Within r2SCAN, NdMoN₃ (space group R3̄c, #167) (remark: 4f levels left out) is found to have a calculated band gap of 0.00 eV. A (2 1 1) slab of Zn₃SbTe₂ (space group Imm2, #44) was studied in r2SCAN+rVV10, where its surface energy equals 0.45 J/m2. Li₂RhBi (space group F4̄3m, #216) was studied in r2SCAN+rVV10, where its shear modulus equals 27 GPa and its Young's modulus equals 73 GPa. Within r2SCAN, Zr₄Pd₃CuPb₄ (space group P4̄3m, #215) is found to have a density of 9.95 g/cm³, an energy above competing phases of 41 meV/atom, a cohesive energy of 4.68 eV/atom and a states at Fermi level of 0.34 per eV per atom.